Simulation summary

Calculations on a (0001)-cut slab of Ag4Cu (about 11 Å thick ({111} on the underlying cubic axes), with Au for the outermost Ag) with HISS (remark: doubtful) yield an E_vac − EF of 5.1 eV.
With GGA-PBEsol, we obtain for a neutral Na-on-Rb antisite in NaRbSe (space group P4/nmm, tetragonal) (24-atom cell) a calculated largest Eg near the Fermi energy of 1.745 eV and a calculated highest occupied to lowest unoccupied eigenvalue gap of 1.745 eV.
Calculations on Pt on the vanadium site in A15 IrV3 (space group Pm-3n, cubic) (1 in 24) with r²SCAN yield a ΔE_sub of 0.3 eV.
Calculations on Pd3Sb2 (space group Ibam, orthorhombic) with MACE-MPA-0 (machine-learned potential) (remark: without LO-TO splitting) yield a highest Γ-point phonon frequency of 249 cm^-1.
With HSE, we obtain for the neutral Sc vacancy (site 3 of 3) in Cu4Sc3Y (space group P4/mmm, tetragonal) (32-atom cell, from the pure elements) (remark: doubtful: it includes the strain energy of another functional's geometry) a ΔEf of 2.9 eV.
With r²SCAN, we obtain for Ta4ZnC2P (space group P-6m2) a lattice parameter a of 3.214 angstrom and a lattice parameter c of 12.44 angstrom.
Calculations on a (100) slab of Al2BaTe4 (space group P4/nbm, tetragonal) (8.4 Å film) with LDA yield an ionization potential of 5.8 eV.
With GGA-PBEsol, we obtain for Co2Pt (space group I4/mmm) a cell volume per atom of 12 Å³/atom.